Computed values

With r2SCAN, we obtain for HfWN2 in P-6m2, No. 187 ((10-10) biaxial strain, ε = +1%) an average DOS within approximately ±0.2 eV of the Fermi level of 0.097 states/eV per atom, a strain energy E_s of 4.461 meV per atom and an average of the two in-plane principal stresses (tension taken as positive) of 6.494 GPa.

Calculations on PbGeO4 in Cmmm, No. 65 with PBE yield a cell length a of 6.707 angstrom, a b-axis lattice constant of 6.851 angstrom, a c of 3.178 angstrom, a crystallographic density D_x of 7.821 g/cc and an average nearest-neighbor distance ⟨d_NN⟩ of 1.972 angstrom.